Simulation summary

VASP (PBE) and PyCCE gives the negatively charged NV center in cubic SiC strained by (+1%, +1%, 0%) with ¹³C and ²⁹Si abundances of 2.4% and 3.5% a ¹³C Fermi contact term at C1 of 38.2 MHz, a mean number of nuclear memory spins per centre of 0.597 and a Ramsey dephasing time of 1.96 µs. Our DFT code (PBE, 216 sites) and PyCCE predicts that VV⁰ in 3C-SiC with side C at (+1.5, +1.5, 0)% strain, 2.2% ¹³C and 0.8% ²⁹Si has a ¹³C Fermi contact term at C1 of 49.2 MHz, a mean number of nuclear memory spins per centre of 0.465 and a Ramsey dephasing time of 1.53 µs. Our DFT code (PBE, 216 sites) and PyCCE predicts that the NV⁻ center in diamond with Si at the back site under (+1.2, +1.2, 0)% strain (3% ¹³C, 6% ²⁹Si) has a ¹³C Fermi contact term at C1 of 121 MHz, a mean number of nuclear memory spins per centre of 1.08, a Ramsey dephasing time of 0.471 µs and a T2,echo of 0.340 ms.